First-principles data

We ran r2SCAN meta-GGA on the (110) face of orthorhombic Cu2SiS3 (Cmc21, #36) (terminated by CuSiS2 over Cu2S2, from the bulk band edges) and found that its ionization potential is 5.3 eV.
When F on Se's site in 3R-WSe2 (R3m) (site 3a at 0 0 0.25) is calculated with r2SCAN+rVV10 with HSE06 band edges, the free-to-bound emission linewidth at room temperature (hole capture in charge state 0) is 0.36 eV.
When a neutral Sm monovacancy (V_{Sm}) in tetragonal Zn12Sm (I4/mmm, #139) (μ_Sm at the Sm-rich limit) is calculated with r2SCAN meta-GGA, the unrelaxed formation energy E_f is 4.15 eV.
When C substituting for Sb (C_{Sb}) in monoclinic ordered CdSnSb0.5P1.5 (C2, #5) is calculated with r2SCAN+rVV10 with HSE06 band edges, the acceptor ionization energy (−1/0) is 0.03 eV and the (−1/0) acceptor level below the conduction band is 0.78 eV.